Computed values

r²SCAN gives the In_Sn× defect in SrIn₂SnO₆ [R3] (supercell of 40 atoms) a net spin moment of the cell of 1 μB and a largest spin moment on one atom of 0.192 μB.
r²SCAN gives the v_Al× defect in Cs₂NaAlF₆ [Fm-3m] (supercell of 40 atoms) a net spin moment of the cell of 3 μB and a largest spin moment on one atom of 0.383 μB.
TM predicts that the Pt_Cu defect in SrCu₂O₄ [I4₁/a] (1-in-8 replacement) has a net spin moment of the cell of 0.999 μB and a largest spin moment on one atom of 0.457 μB.
GGA-PBEsol predicts that Ni substituting for Co in Ru5Co [P-3m1] (25% Ni) (remark: doubtful) has a net spin moment of the cell of 3.474 μB.
mTASK predicts that the Sb_Ge defect (site 1 of 2) in Al₂Ge₂O₇ [P2₁/m] (1-in-8 replacement) has a net spin moment of the cell of 1 μB and a largest spin moment on one atom of 0.303 μB.
GGA-PBEsol predicts that a neutral Li vacancy in LiScTi2O6 [R3] (40-atom cell) has a net spin moment of the cell of 1 μB and a largest spin moment on one atom of 0.120 μB.
DFT-LDA predicts that the Mn_In defect (site 1 of 2) in epsilon-InSe (1-in-16 replacement) has a net spin moment of the cell of 4 μB and a largest spin moment on one atom of 4.366 μB.
GGA-PBEsol predicts that the v_Cl× defect (site 1 of 2) in Zr₆CoCl₁₅ [Im-3m] (supercell of 44 atoms) (remark: doubtful: the moment doesn't fit the electron count, so bands are partly filled on this k-mesh) has a net spin moment of the cell of 0.743 μB and a largest spin moment on one atom of 0.321 μB.
DD-r²SCANH gives the P_O defect (2-fold site) in NaBiHf₂O₆ [R3] (1-in-18 replacement) a net spin moment of the cell of 1 μB.
r²SCAN gives the Sb_Te defect (site 1 of 5) in Mg₂Cd₂ZnTe₅ [Cm] (1-in-15 replacement) (remark: doubtful: the moment doesn't fit the electron count, so bands are partly filled on this k-mesh) a net spin moment of the cell of 0.557 μB and a largest spin moment on one atom of 0.163 μB.
HSE gives the W_V defect (4-fold site) in MgV₄O₁₀ [P-1] (1-in-8 replacement) a net spin moment of the cell of 5 μB and a largest spin moment on one atom of 1.744 μB.
SCAN+rVV10 predicts that the Mn_Cr defect (site 1 of 4) in KCr₃S₅ [C2/m] (1-in-12 replacement) (remark: not the ground state) has a net spin moment of the cell of 37 μB and a largest spin moment on one atom of 3.865 μB.
r²SCAN predicts that the Al_Sn defect in UAu₂Sn [R-3m] (1-in-8 replacement) has a net spin moment of the cell of 0.021 μB.
AK13 gives the As_O defect (site 2 of 3) in MgO [Ibam] (1-in-24 replacement) a net spin moment of the cell of 1 μB and a largest spin moment on one atom of 0.382 μB.
r²SCAN predicts that P substituting for S in Rb2AgTaS4 [P-1] (1 in 16) has a net spin moment of the cell of 1 μB and a largest spin moment on one atom of 0.397 μB.
HSE predicts that the Bi_S defect (site 5 of 6) in HgZn₅S₆ [P3m1] (1-in-24 replacement) (remark: doubtful) has a net spin moment of the cell of 0.000 μB and a largest spin moment on one atom of 0.000 μB.
r²SCAN+rVV10 gives the Nb_Ge defect in stannite-type Cu₂ZnGeS₄ (1-in-5 replacement) a net spin moment of the cell of 1 μB and a largest spin moment on one atom of 0.640 μB.
r²SCAN+rVV10 predicts that the v_Cl× defect in Ba₃InSe₄Cl [I4/mcm] (supercell of 36 atoms) (remark: doubtful) has a net spin moment of the cell of 1 μB.
BEEF-vdW gives the v_Al× defect (site 4 of 4) in InGaAl₄P₆ [P3m1] (supercell of 48 atoms) (remark: doubtful: the moment doesn't fit the electron count, so bands are partly filled on this k-mesh) a net spin moment of the cell of 1.224 μB and a largest spin moment on one atom of 0.267 μB.
GGA-PBEsol predicts that the v_As× defect (site 3 of 6) in In₄Al₃As₆Sb [Cm] (supercell of 42 atoms) (remark: doubtful) has a net spin moment of the cell of 0.500 μB and a largest spin moment on one atom of 0.048 μB.
DFT-LDA gives the Bi_Si defect in MgCu₂SiSe₄ [Pmn2₁] (1-in-4 replacement) (remark: doubtful) a net spin moment of the cell of 0.350 μB and a largest spin moment on one atom of 0.059 μB.
r²SCAN predicts that In substituting for Cd in BaCdOSe [P63mc] (1 in 8) (remark: doubtful: the moment doesn't fit the electron count, so bands are partly filled on this k-mesh) has a net spin moment of the cell of 0.556 μB and a largest spin moment on one atom of 0.053 μB.
r²SCAN gives Sb substituting for Se (site 2 of 3) in ZnIn2SSe3 [P1] (1 in 15) a net spin moment of the cell of 1 μB and a largest spin moment on one atom of 0.345 μB.
GGA-PBEsol predicts that the v_Bi× defect in BiCrF₆ [R-3] (supercell of 32 atoms) has a net spin moment of the cell of 9 μB and a largest spin moment on one atom of 2.463 μB.